[r2SCAN+rVV10] Ba3FH2I3 (space group P4/nmm, #129): volume = 28.5 Å³ per atom
[r2SCAN meta-GGA] magnesium borohydride (space group P4_2nm, #102): volume = 8.6 Å³ per atom
[r2SCAN meta-GGA] Ag3CaO4 (space group Pm-3n, #223): volume = 13.4 Å³ per atom
[r2SCAN meta-GGA] BaBrClO4 (space group Cm, #8): volume = 19.1 Å³ per atom